Crystal, Symmetry, Case, Method, Remark, ω_max(Γ) [cm⁻¹]
InGaAl₃P₅, Imm2, -, GFN1-xTB (tight binding), without LO-TO splitting, 406
TiCu₃Al₄, P4/mmm, -, PBEsol, without LO-TO splitting, 347
Nb₄B₂SnTe, P6̄m2, -1.2% uniaxial strain along [11-20], r2SCAN, without LO-TO splitting, 628
TlGa₄AlSb₆, P3m1, -, LDA, without LO-TO splitting, 325